First-principles data

When hafnium orthosilicate (space group I4₁md) is calculated with r2SCAN+rVV10 (remark: doubtful: it includes the strain energy of another functional's geometry), the formation energy referenced to the P42/mnm phases of HfO₂ and SiO₂ is 174.8 meV/atom.